DFT results

## AgGe2Te3 (#15)
HSE06 results
density of states within about 0.4 eV of the Fermi level: 0.387 states/eV per atom

## Sc6MnAs2 (#189)
mBEEF results
density of states within about 0.2 eV of the Fermi level: 0.671 states/eV per atom

## ZrSi3 (#221)
HSE06 results
volume: 15.5 Å³/atom

## NbNiPd (Pmmn)
r²SCAN results
density of states within about 0.4 eV of the Fermi level: 0.663 states/eV per atom

## AgHgPS4 (#82), fixed NaHgPS4 cell
r²SCAN results
electron effective mass: 0.23 m_e

## MnBi2AlO6 (R3)
BEEF-vdW results
formation energy: -1.78 eV/atom

## La6IrO12 (#148), (0001)-plane biaxial strain: +3%, cell clamped out of plane
mBEEF results
magnetic moment: 0.16 μB/atom

## cesium manganese bromide (CsMnBr3) (#221)
PBEsol results
formation energy: -1.31 eV/atom

## MgTi2Pt9 (#123)
PBEsol results
computed band gap: 0.00 eV

## BiOF (R-3m)
PBEsol results
bulk modulus: 82 GPa

## Ba2SnBi5 (#107)
PET-OMat-S (machine-learned potential) results
volume: 35.4 Å³/atom

## Mn4CuGaC2 (P-6m2)
BEEF-vdW results
formation energy: -0.08 eV/atom

## Mn2Ir3Ge (#194)
PET-OMat-S (machine-learned potential) results
remark: not the ground state
volume: 15.6 Å³/atom

## Sr2HfS4 (#55)
LDA results
hole mass (harmonic mean over directions): 0.575 m_e

## Ni5AgIn9 (#157)
r2SCAN+rVV10 results
volume: 18.0 Å³/atom

## MgBeZn3Se5 (#44)
r²SCAN results
volume: 22.2 Å³/atom